Task: estimate the PET-MAD-S 1.6 (machine-learned potential) result for trigonal In3NPAs (P3m1, No. 156).
Answer: ΔHf -0.1 eV atom⁻¹

Q: What does PBE give for tetragonal ordered AlP0.8As0.2 (I-4m2, No. 119)?
A: The ΔHf is -0.6 eV atom⁻¹.